Simulation summary

We ran r2SCAN on a sheet of BiSbSe3 and found that its directional harmonic mean hole mass ⟨1/m_h*⟩⁻¹ is 1.068 m₀.

When Ga8TeSe7 (P3m1) is calculated with PBEsol+D3, the directional harmonic mean hole mass ⟨1/m_h*⟩⁻¹ is 0.275 m₀.

We ran GFN1-xTB (tight binding) on WSSe (P-3m1) and found that its directional harmonic mean hole mass ⟨1/m_h*⟩⁻¹ is 0.752 m₀.

We ran optB88-vdW on MgCd2ZnTe4 (Cm) and found that its directional harmonic mean hole mass ⟨1/m_h*⟩⁻¹ is 0.212 m₀.

We ran PBE on RbAu3S2 (C2/m) (uniaxially strained by -1.5% along [010]) (remark: doubtful) and found that its directional harmonic mean hole mass ⟨1/m_h*⟩⁻¹ is 0.385 m₀.

When titania (P42/mnm) (in the unit cell of SnO2) is calculated with revTPSS, the directional harmonic mean hole mass ⟨1/m_h*⟩⁻¹ is 2.331 m₀. Experiment gives unstrained TiO2 (anatase, I41/amd) a hole mass of 0.8 m_e (298 K).

We ran r2SCAN on HfZr3S8 (Amm2) and found that its directional harmonic mean hole mass ⟨1/m_h*⟩⁻¹ is 0.431 m₀.

When Rb6BiAs (P4/mmm) (3 GPa) is calculated with PBEsol (remark: doubtful), the directional harmonic mean hole mass ⟨1/m_h*⟩⁻¹ is 0.839 m₀.

When Sr2PbTiO6 (P4/mmm) is calculated with PBEsol, the directional harmonic mean hole mass ⟨1/m_h*⟩⁻¹ is 1.206 m₀, the Voigt–Reuss–Hill shear modulus is 82.20 GPa, the polycrystalline Young's modulus (Hill) is 208.9 GPa, the second-order elastic constant C11 is 263.0 GPa and the second-order elastic constant C12 is 114.8 GPa.

We ran r2SCAN on a sheet of GePH6F (remark: doubtful) and found that its directional harmonic mean hole mass ⟨1/m_h*⟩⁻¹ is 3.344 m₀.

When WMoS3Se (Cm) (ε_biax = -3% in the (100) plane) is calculated with GFN1-xTB (tight binding) (remark: doubtful: it relaxed to a cell whose proportions differ from the given one's by over 8%), the directional harmonic mean hole mass ⟨1/m_h*⟩⁻¹ is 1.022 m₀, the energy difference ΔE with respect to the unstrained lattice is 21.39 meV atom⁻¹ and the avg. in-plane stress (+ = tension) is -6.868 GPa.

When Sr2BiNbO6 (Pmm2) is calculated with rVV10 (remark: doubtful), the directional harmonic mean hole mass ⟨1/m_h*⟩⁻¹ is 1.214 m₀.

When PZT 50/50 (I4/m) ((001)-plane biaxial strain: +3%, cell clamped out of plane) is calculated with LDA, the directional harmonic mean hole mass ⟨1/m_h*⟩⁻¹ is 0.636 m₀, the energy difference ΔE with respect to the unstrained lattice is 26.48 meV atom⁻¹ and the avg. in-plane stress (+ = tension) is 10.83 GPa.

When HfSiC2 (R3m) is calculated with PBE (remark: doubtful), the directional harmonic mean hole mass ⟨1/m_h*⟩⁻¹ is 1.381 m₀.

We ran LDA on GaAlB2N4 (Pmm2) and found that its directional harmonic mean hole mass ⟨1/m_h*⟩⁻¹ is 0.730 m₀.

We ran PBEsol on Hf2GeSiO8 (I-4) (uniaxially strained by -1.5% along [100]) and found that its directional harmonic mean hole mass ⟨1/m_h*⟩⁻¹ is 1.349 m₀, its energy difference ΔE with respect to the unstrained lattice is 2.261 meV atom⁻¹ and its uniaxial stress σ (positive in tension) is -4.674 GPa.

When Mo2S3Se (P21/m) (uniaxially strained by +1.5% along [010]) is calculated with GFN1-xTB (tight binding) (remark: doubtful: it relaxed to a cell whose proportions differ from the given one's by over 8%), the directional harmonic mean hole mass ⟨1/m_h*⟩⁻¹ is 1.071 m₀, the energy difference ΔE with respect to the unstrained lattice is 1.615 meV atom⁻¹ and the uniaxial stress σ (positive in tension) is 1.841 GPa.

We ran PBE on Cs2Pb2Cl3I3 (Pmm2) (1 GPa) and found that its directional harmonic mean hole mass ⟨1/m_h*⟩⁻¹ is 0.242 m₀.

We ran PBEsol on In3AlN4 (Pc) and found that its directional harmonic mean hole mass ⟨1/m_h*⟩⁻¹ is 0.248 m₀.

We ran PBE+D3(BJ) on Ga4SeS3 (P3m1) (ε_biax = +1.5% in the (0001) plane) and found that its directional harmonic mean hole mass ⟨1/m_h*⟩⁻¹ is 0.327 m₀, its energy difference ΔE with respect to the unstrained lattice is 3.454 meV atom⁻¹ and its avg. in-plane stress (+ = tension) is 1.790 GPa.

When In2GaAlP4 (P-4m2) (ε_biax = +1% in the (001) plane) is calculated with GLLB-SC, the directional harmonic mean hole mass ⟨1/m_h*⟩⁻¹ is 0.260 m₀.

When BaSrTiSnO6 (F-43m) is calculated with PBE (remark: doubtful), the directional harmonic mean hole mass ⟨1/m_h*⟩⁻¹ is 1.158 m₀.

We ran r2SCAN+rVV10 on Sc2AlN3 (Immm) ((001)-plane biaxial strain: +3%, cell clamped out of plane) and found that its directional harmonic mean hole mass ⟨1/m_h*⟩⁻¹ is 0.445 m₀, its energy difference ΔE with respect to the unstrained lattice is 30.85 meV atom⁻¹ and its avg. in-plane stress (+ = tension) is 15.03 GPa.

We ran mBJ on H2ZnSO5 (P-1) (-1.2% biaxial strain in the (100) plane) (remark: doubtful: the differences between the cells may be largely numerical noise or rounding) and found that its directional harmonic mean hole mass ⟨1/m_h*⟩⁻¹ is 2.132 m₀.